{"compound": "SiO2(101) surface (α-cristobalite) bearing 4.9 OH/nm² as single silanols", "system": "reaction O-MoCl4* + AlMe3 → O-MoMeCl3* + AlMe2Cl (ligand swap with a co-reactant; following O-H* + MoCl5 → O-MoCl4* + HCl; the grafted Mo is bonded to one O of the surface), 1.63 nm² cell", "method": "HSE06-D3(BJ)//r²SCAN+rVV10 with a CCSD(T) cluster correction", "remark": "not checked against measurements; no saddle was found; the barrier from the intact adsorbed state is unknown", "overall reaction barrier, maximum energy rise from any state to a subsequent state, including product desorption [eV]": 0.24}